Computed values

rVV10 run on Hf2S3Se [Cm], isolated sheet, 1 layer finished: electron affinity = 5.2 eV
DFT-PBE run on InGaTe2, Cd dopant on a Ga site in a sheet, 1 in 9 finished: work function = 5.1 eV